Formula & Symmetry & Method & Result \\
\hline
RbCdAlF$_6$ (rubidium cadmium aluminum fluoride) & #74 & r²SCAN & m$_e$* (DOS) 0.63 mₑ; effective density of states for electrons at room temperature 1.3e+19 cm^-3; energy of the next conduction band above the lowest one 2.66 eV; effective mass (holes) 4.1 mₑ; m$_{dh}$* 8.9 mₑ; valence band effective density of states N$_v$ at room temperature 6.6e+20 cm^-3 \\
Sr$_2$ZnBiAs (strontium zinc bismuth arsenide) & #36 & r²SCAN+rVV10 & m$_e$* (DOS) 1.0 mₑ; effective density of states for electrons at room temperature 2.7e+19 cm^-3; energy of the next conduction band above the lowest one 0.68 eV; effective mass (holes) 0.18 mₑ; m$_{dh}$* 0.27 mₑ; valence band effective density of states N$_v$ at room temperature 3.5e+18 cm^-3 \\
Na$_4$Si$_2$SrTe$_6$ & #5 & r²SCAN+rVV10 & m$_e$* (DOS) 0.83 mₑ; effective density of states for electrons at room temperature 1.9e+19 cm^-3; energy of the next conduction band above the lowest one 0.15 eV; effective mass (holes) 1.9 mₑ; m$_{dh}$* 2.8 mₑ; valence band effective density of states N$_v$ at room temperature 1.2e+20 cm^-3 \\
RbTlCdF$_4$ (rubidium thallium cadmium fluoride) & #107 & r²SCAN & m$_e$* (DOS) 0.61 mₑ; effective density of states for electrons at room temperature 1.2e+19 cm^-3; energy of the next conduction band above the lowest one 2.62 eV; effective mass (holes) 2.3 mₑ; m$_{dh}$* 7.2 mₑ; valence band effective density of states N$_v$ at room temperature 4.9e+20 cm^-3 \\
Li$_4$AlRuO$_6$ (lithium aluminum ruthenium oxide) & #5 & r²SCAN & m$_e$* (DOS) 9.3 mₑ; effective density of states for electrons at room temperature 7.1e+20 cm^-3; energy separation to the next conduction band of the same spin 0.06 eV; effective mass (holes) 6.1 mₑ; m$_{dh}$* 5.5 mₑ; valence band effective density of states N$_v$ at room temperature 3.2e+20 cm^-3 \\
C$_{12}$H$_{10}$Br$_2$Te & #80 & r²SCAN+rVV10 & m$_e$* (DOS) 2.7 mₑ; effective density of states for electrons at room temperature 1.1e+20 cm^-3; energy of the next conduction band above the lowest one 0.05 eV; effective mass (holes) 2.6 mₑ; m$_{dh}$* 2.6 mₑ; valence band effective density of states N$_v$ at room temperature 1e+20 cm^-3 \\
C$_{10}$H$_7$ClN$_4$O$_7$ & #2 & r²SCAN+rVV10 & m$_e$* (DOS) 13 mₑ; effective density of states for electrons at room temperature 1.1e+21 cm^-3; energy of the next conduction band above the lowest one 0.08 eV; effective mass (holes) 18 mₑ; m$_{dh}$* 9.4 mₑ; valence band effective density of states N$_v$ at room temperature 7.2e+20 cm^-3 \\
C$_7$H$_4$FeN$_3$O$_2$S$_2$ & #2 & r²SCAN+rVV10 & m$_e$* (DOS) 17 mₑ; effective density of states for electrons at room temperature 1.7e+21 cm^-3; energy separation to the next conduction band of the same spin 0.40 eV; effective mass (holes) 23 mₑ; m$_{dh}$* 16 mₑ; valence band effective density of states N$_v$ at room temperature 1.6e+21 cm^-3 \\
AlPNCl5 & P-1 & r²SCAN+rVV10 & m$_e$* (DOS) 8.1 mₑ; effective density of states for electrons at room temperature 5.8e+20 cm^-3; energy of the next conduction band above the lowest one 0.08 eV; effective mass (holes) 4.2 mₑ; m$_{dh}$* 6.6 mₑ; valence band effective density of states N$_v$ at room temperature 4.2e+20 cm^-3 \\
Cs$_2$PaCl$_6$ (cesium protactinium chloride) & #164 & r²SCAN+rVV10 & m$_e$* (DOS) 11 mₑ; effective density of states for electrons at room temperature 9.6e+20 cm^-3; energy separation to the next conduction band of the same spin 0.00 eV; absolute energy difference between the majority- and minority-spin conduction band edges 0.39 eV; m$_{dh}$* 19 mₑ; valence band effective density of states N$_v$ at room temperature 2.1e+21 cm^-3 \\
Tl$_3$MnBr$_5$ (thallium manganese bromide) & #140 & r²SCAN+U+rVV10 & m$_e$* (DOS) 1.8 mₑ; effective density of states for electrons at room temperature 6.2e+19 cm^-3; energy separation to the next conduction band of the same spin 0.40 eV; effective mass (holes) 1.1 mₑ; m$_{dh}$* 4.0 mₑ; valence band effective density of states N$_v$ at room temperature 2e+20 cm^-3 \\
FeO$_{24}$P$_6$Sb$_2$V$_3$ & #1 & r²SCAN+U & m$_e$* (DOS) 18 mₑ; effective density of states for electrons at room temperature 1.9e+21 cm^-3; energy separation to the next conduction band of the same spin 0.03 eV; absolute energy difference between the majority- and minority-spin conduction band edges 0.36 eV; effective mass (holes) 12 mₑ; m$_{dh}$* 8.3 mₑ \\
C7H10N2O & Pca21 & r²SCAN+rVV10 & m$_e$* (DOS) 4.2 mₑ; effective density of states for electrons at room temperature 2.2e+20 cm^-3; energy of the next conduction band above the lowest one 0.00 eV; effective mass (holes) 4.1 mₑ; m$_{dh}$* 3.6 mₑ; valence band effective density of states N$_v$ at room temperature 1.7e+20 cm^-3 \\
Ba$_3$O$_{16}$P$_4$Sc$_2$ & #14 & r²SCAN & m$_e$* (DOS) 12 mₑ; effective density of states for electrons at room temperature 1.1e+21 cm^-3; energy of the next conduction band above the lowest one 0.00 eV; effective mass (holes) 12 mₑ; m$_{dh}$* 9.9 mₑ; valence band effective density of states N$_v$ at room temperature 7.9e+20 cm^-3 \\
Cu2CdSn3S8 & R-3m & r²SCAN & m$_e$* (DOS) 0.22 mₑ; effective density of states for electrons at room temperature 2.6e+18 cm^-3; energy of the next conduction band above the lowest one 0.22 eV; effective mass (holes) 1.1 mₑ; m$_{dh}$* 6.4 mₑ; valence band effective density of states N$_v$ at room temperature 4.1e+20 cm^-3 \\
Tl$_2$PbNpF$_8$ (thallium lead neptunium fluoride) & #119 & r²SCAN & m$_e$* (DOS) 31 mₑ; effective density of states for electrons at room temperature 4.4e+21 cm^-3; energy separation to the next conduction band of the same spin 0.00 eV; absolute energy difference between the majority- and minority-spin conduction band edges 0.97 eV; effective mass (holes) 5.2 mₑ; m$_{dh}$* 3.0 mₑ \\
Na3CeY2S6 & C2/m & r²SCAN & m$_e$* (DOS) 1.1 mₑ; effective density of states for electrons at room temperature 3.1e+19 cm^-3; energy separation to the next conduction band of the same spin 0.12 eV; absolute energy difference between the majority- and minority-spin conduction band edges 0.07 eV; m$_{dh}$* 22 mₑ; valence band effective density of states N$_v$ at room temperature 2.6e+21 cm^-3 \\
Sr4Th3PuN8 & R-3m & r²SCAN & m$_e$* (DOS) 6.3 mₑ; effective density of states for electrons at room temperature 4e+20 cm^-3; energy separation to the next conduction band of the same spin 0.00 eV; absolute energy difference between the majority- and minority-spin conduction band edges 0.06 eV; effective mass (holes) 0.63 mₑ; m$_{dh}$* 0.52 mₑ \\
Ba$_2$RuH$_6$ (barium ruthenium hydride) & #225 & r²SCAN & m$_e$* (DOS) 3.8 mₑ; effective density of states for electrons at room temperature 1.8e+20 cm^-3; energy of the next conduction band above the lowest one 0.64 eV; effective mass (holes) 6.2 mₑ; m$_{dh}$* 12 mₑ; valence band effective density of states N$_v$ at room temperature 1.1e+21 cm^-3 \\
BaCuHgF$_6$ (barium copper mercury fluoride) & #5 & r²SCAN & m$_e$* (DOS) 14 mₑ; effective density of states for electrons at room temperature 1.3e+21 cm^-3; energy separation to the next conduction band of the same spin 0.37 eV; absolute energy difference between the majority- and minority-spin conduction band edges 0.37 eV; m$_{dh}$* 24 mₑ; valence band effective density of states N$_v$ at room temperature 2.9e+21 cm^-3 \\
AcCo$_2$PaO$_6$ (actinium cobalt protactinium oxide) & #148 & r²SCAN+U & m$_e$* (DOS) 2.7 mₑ; effective density of states for electrons at room temperature 1.1e+20 cm^-3; energy separation to the next conduction band of the same spin 0.21 eV; absolute energy difference between the majority- and minority-spin conduction band edges 0.23 eV; effective mass (holes) 3.0 mₑ; m$_{dh}$* 3.0 mₑ \\
RbMg$_4$Bi$_2$As (rubidium magnesium bismuth arsenide) & #123 & r²SCAN+rVV10 & m$_e$* (DOS) 0.23 mₑ; effective density of states for electrons at room temperature 2.8e+18 cm^-3; energy of the next conduction band above the lowest one 0.37 eV; effective mass (holes) 0.41 mₑ; m$_{dh}$* 1.3 mₑ; valence band effective density of states N$_v$ at room temperature 3.7e+19 cm^-3 \\
HPSr & #160 & r²SCAN & m$_e$* (DOS) 1.0 mₑ; effective density of states for electrons at room temperature 2.7e+19 cm^-3; energy of the next conduction band above the lowest one 3.23 eV; effective mass (holes) 0.52 mₑ; m$_{dh}$* 0.80 mₑ; valence band effective density of states N$_v$ at room temperature 1.8e+19 cm^-3 \\
CsNaAg2I4 & I222 & r²SCAN+rVV10 & m$_e$* (DOS) 0.63 mₑ; effective density of states for electrons at room temperature 1.3e+19 cm^-3; energy of the next conduction band above the lowest one 1.16 eV; effective mass (holes) 0.71 mₑ; m$_{dh}$* 0.73 mₑ; valence band effective density of states N$_v$ at room temperature 1.6e+19 cm^-3 \\
As$_3$Ba$_6$N & #148 & r²SCAN+rVV10 & m$_e$* (DOS) 0.30 mₑ; effective density of states for electrons at room temperature 4.2e+18 cm^-3; energy of the next conduction band above the lowest one 0.46 eV; effective mass (holes) 12 mₑ; m$_{dh}$* 11 mₑ; valence band effective density of states N$_v$ at room temperature 8.8e+20 cm^-3 \\
Ba$_4$Mn$_3$CmO$_{12}$ & #12 & r²SCAN+U & m$_e$* (DOS) 15 mₑ; effective density of states for electrons at room temperature 1.5e+21 cm^-3; energy separation to the next conduction band of the same spin 1.65 eV; effective mass (holes) 4.3 mₑ; m$_{dh}$* 4.2 mₑ; valence band effective density of states N$_v$ at room temperature 2.1e+20 cm^-3 \\
BBaKO$_8$P$_2$ & #9 & r²SCAN & m$_e$* (DOS) 0.57 mₑ; effective density of states for electrons at room temperature 1.1e+19 cm^-3; energy of the next conduction band above the lowest one 1.07 eV; effective mass (holes) 47 mₑ; m$_{dh}$* 27 mₑ; valence band effective density of states N$_v$ at room temperature 3.6e+21 cm^-3 \\
PbGa$_2$NpBr$_8$ (lead gallium neptunium bromide) & #10 & r²SCAN+rVV10 & m$_e$* (DOS) 16 mₑ; effective density of states for electrons at room temperature 1.7e+21 cm^-3; energy separation to the next conduction band of the same spin 0.00 eV; effective mass (holes) 1.6 mₑ; m$_{dh}$* 2.1 mₑ; valence band effective density of states N$_v$ at room temperature 7.6e+19 cm^-3 \\
FrNbS$_4$ (francium niobium sulfide) & #15 & r²SCAN+rVV10 & m$_e$* (DOS) 1.9 mₑ; effective density of states for electrons at room temperature 6.5e+19 cm^-3; energy of the next conduction band above the lowest one 0.95 eV; effective mass (holes) 2.8 mₑ; m$_{dh}$* 7.8 mₑ; valence band effective density of states N$_v$ at room temperature 5.4e+20 cm^-3 \\
AsO$_5$V & #9 & r²SCAN & m$_e$* (DOS) 3.5 mₑ; effective density of states for electrons at room temperature 1.6e+20 cm^-3; energy of the next conduction band above the lowest one 0.12 eV; effective mass (holes) 3.4 mₑ; m$_{dh}$* 6.3 mₑ; valence band effective density of states N$_v$ at room temperature 4e+20 cm^-3 \\
Lu$_2$TiO$_5$ (lutetium titanium oxide) & #62 & r²SCAN & m$_e$* (DOS) 6.1 mₑ; effective density of states for electrons at room temperature 3.7e+20 cm^-3; energy of the next conduction band above the lowest one 0.00 eV; effective mass (holes) 2.0 mₑ; m$_{dh}$* 3.0 mₑ; valence band effective density of states N$_v$ at room temperature 1.3e+20 cm^-3 \\
MgSn$_3$Br$_8$ (magnesium tin bromide) & #21 & r²SCAN+rVV10 & m$_e$* (DOS) 0.57 mₑ; effective density of states for electrons at room temperature 1.1e+19 cm^-3; energy of the next conduction band above the lowest one 0.07 eV; effective mass (holes) 0.22 mₑ; m$_{dh}$* 0.47 mₑ; valence band effective density of states N$_v$ at room temperature 8.2e+18 cm^-3 \\